First-principles data

When an arsenic atom occupying a selenium lattice site (next to 3 Nb) in VNbSe2S2 (P3m1) (1/8 substitution) is calculated with rev-vdW-DF2, the substitution energy is 1.09 eV.